First-principles data

r2SCAN+rVV10, from the Fermi surface run on TlSb₂O₆ [P3̄1m] finished: mean plasma frequency = 2.60 eV
r2SCAN+rVV10, from the Fermi surface run on Ag₂HgZn₂ [P4/mbm] finished: mean plasma frequency = 6.06 eV
r2SCAN, from the Fermi surface run on Cu₂In₃Sn [P4̄m2] finished: mean plasma frequency = 7.14 eV
r2SCAN, from the Fermi surface run on TaBeB [I4₁md] finished: mean plasma frequency = 2.18 eV
r2SCAN, from the Fermi surface run on CuAl4 [Cmmm] finished: mean plasma frequency = 8.34 eV
r2SCAN+rVV10, from the Fermi surface run on Ba₄Bi₃HgO₁₂ [R3̄c] finished: mean plasma frequency = 2.61 eV
r2SCAN, from the Fermi surface run on PdGe [Cmcm] finished: mean plasma frequency = 5.84 eV
r2SCAN, from the Fermi surface run on KTaTe₃ [Pnma] finished: mean plasma frequency = 0.30 eV
r2SCAN, from the Fermi surface run on Zr₂GaC [P6₃/mmc] finished: mean plasma frequency = 3.92 eV
r2SCAN, from the Fermi surface run on Ti₃Ge [Cmcm] finished: mean plasma frequency = 1.79 eV
r2SCAN+rVV10, from the Fermi surface run on TaPd₂ [Immm] finished: mean plasma frequency = 5.64 eV